Compound & Symmetry & Case & Method & Remark & Result \\
\hline
one Ta adatom on strained Cu(111) (ε$_{xx}$ = ε$_{yy}$ = +3%) & - & - & transition-state theory on r²SCAN+rVV10 & not checked against measurements; only a scale, as the barrier is under 3 kT & hopping rate per path in the easiest direction at 25 °C 3.1e+11 s⁻¹; hopping rate per path in the easiest direction at 100 °C 4.6e+11 s⁻¹; hopping rate per path in the easiest direction at 250 °C 7.3e+11 s⁻¹; hopping rate per path in the easiest direction at 400 °C 9.3e+11 s⁻¹ \\
amorphous form of In$_{2}$O$_{3}$ & - & O atom (bonded to 3 In; 2.64 Å from the defect) at interstitial H (charge -1; as H on metal; nearest metals In at 1.7 Å, In at 2.2 Å, In at 2.6 Å, In at 2.8 Å and In at 2.9 Å) & LAK on r²SCAN geometries & such values missed their lab check; a learned potential made the glass; usually not the lowest form at this charge & nuclear quadrupole coupling constant C_Q of ¹⁷O 3.22 MHz \\
wurtzite gallium mononitride & P6$_{3}$mc, hexagonal & F$_\text{i}$–As$_\text{N}$ pair, charge 0, spin 1/2, about Cs symmetry, nucleus: Ga with 3 N at 1.93 to 1.95 Å, 1 F at 2.15 Å and 1 As at 2.40 Å, 2.4 Å from the atom with the most spin & PBEsol on HSE06 geometries & this charge is never the stable one & ⁶⁹Ga quadrupole coupling constant 35.2 MHz; spin-up minus spin-down electron count in the atom's Voronoi cell 0.046 electrons \\
disilicon dinitride oxide & Cmc2$_{1}$, orthorhombic & Ni$_\text{Si}$, net spin 3 μB at charge -1 and 2 μB at charge -2 & r²SCAN & such values missed their lab check & emission FWHM at 0 K for electron capture in charge state -1 0.54 eV; PL band width W(0 K) for hole capture by the -2 state 0.54 eV \\
HfO2 & Pca21 & W on Hf's site, net spin 2 μB at charge -2 and 1 μB at charge -3 & r²SCAN + one-dimensional multiphonon theory with HSE06 coupling & one charge is never the lowest (negative U); depends on where the coupling is taken; such values missed their lab check badly, and real capture can be far faster & direct MPE electron capture cross section at room temperature (initial charge -2) 1.8e-18 cm² \\
KTaO$_{3}$ perovskite & - & (110) film at 0% biaxial strain, space group Pm-3m, pseudocubic axes a ≤ b, single domain at 0 K and fixed strain & GGA-PBEsol & the same calculation in r2SCAN+rVV10 missed its lab check; the soft mode is very sensitive to the pseudopotentials & static relative permittivity ε$_{r}$ (lowest principal value) 302; median eigenvalue of the static permittivity tensor ε$_{s}$ 316; highest principal value of the static permittivity tensor 327 \\
H-terminated diamond(100)-(2×1) with one H per dimer atom & - & etch step F2(g) → 2 F (near the surface, with no covalent bond to it), with none of the surface's bonds parted, where those two aren't free atoms, but lie 1.9 Å apart as the molecule's anion (the first reaction of F2 near the C-C dimer bond of (*C)2(*CH)CH), 1.01 nm² cell & r²SCAN+rVV10 & not checked against measurements; the gas has taken charge in one state, which semilocal DFT tends to put too low & reaction energy from the separated reactants to the product -0.42 eV \\
*CH$_{3}$C(O)CHC(CH$_{2}$)O → *CH$_{2}$C(O)CHC(CH$_{2}$)O + *H over Ir(100) & - & - & optB88-vdW//rev-vdW-DF2 & not checked against measurements & reaction energy E$_{rxn}$, non-interacting separate adsorbates -0.43 eV \\
bare Pt(111) & - & Cl atom (in Cl3Ti; bonded to Ti, and to Pt of the surface; one of 2 alike) of the adsorbed product of the step TiCl4 → TiCl3* + Cl*, coverage 0.94 per nm² & r²SCAN+rVV10 & the program warned about the relaxation's electronic state; the product may have lower forms & bonded Cl–Ti distance 2.26 Å; interatomic distance of the Cl-Pt bond (adsorbate to substrate) 2.64 Å; height above the topmost non-hydrogen atom of the adsorbate-free surface 2.7 Å \\
A-type lanthanum sesquioxide & - & Sc$_\text{La}$, charge +1, spin 1/2, about Cs symmetry, nucleus: La with 7 O at 2.33 to 2.77 Å, 2.77 Å from the atom with the most spin, mean of 2 alike & PBEsol on HSE06 geometries & the isotropic part lacks core polarization & A$_{iso}$(¹³⁹La) -11.6 MHz; anisotropic HF constant b of ¹³⁹La (defined by A∥ = a + 2b) -0.90 MHz \\
Al$_{0.67}$Sc$_{0.33}$N in the flat-layer P6_3/mmc-type hexagonal structure (planarity imposed), with Mg on 4.17% and Hf on 4.17% of cation sites & - & stress-free, one quasi-random Al28Sc16Hf2Mg2N48 cell & HSE06 on r²SCAN+rVV10 geometries & not checked against measurements & ΔE vs. wurtzite (B4) 44.6 meV per formula unit \\
Mo2C & Pbcn & Pt migration by the vacancy mechanism, on Mo's site, paired with a vacancy of Mo, axes a < c < b & RPBE on r²SCAN geometries & not checked against measurements & impurity–vacancy binding energy (positive if attractive) 0.47 eV \\